First-principles data

With rev-vdW-DF2//r²SCAN+rVV10, we obtain for the reaction Al* + 3 F* + 2 SiCl4(g) → Al vacancy + AlFCl2(g) + 2 SiFCl3(g) at a top Al atom (originally bonded to 5 F) on (11-20)-oriented α-AlF₃ (simulation cell with a 1.39 nm² cross-section parallel to the surface) (remark: r2SCAN+rVV10 missed its lab check on which materials etch) a total reaction energy per atom removed of 3.04 eV.